Computed values

compound; case; functional; remark; result
a-InGaZnO4; "In atom (bonded to 5 O; 2.69 Å from the defect) at interstitial H (charge +1; as a hydroxyl; nearest metals Ga at 2.5 Å, In at 2.7 Å, In at 2.8 Å, Ga at 3.1 Å and In at 3.1 Å)"; DFT (r2SCAN); "such values missed their lab check, which had only other elements; a learned potential made the glass"; "¹¹⁵In quadrupolar coupling constant C_Q -149 MHz; EFG asymmetry parameter η 0.85"
α-quartz SiO2; arsenic–fluorine complex (As_Si–F_O), charge-state-specific ground-state geometry; DD-r2SCAN; not checked against measurements; "trap level Et − Ev (2-/0) 8.86 eV; pressure derivative of the (0/-2) level position above the valence-band maximum -49 meV/GPa; ∂(E_CBM − ε(0/-2))/∂P 178 meV/GPa"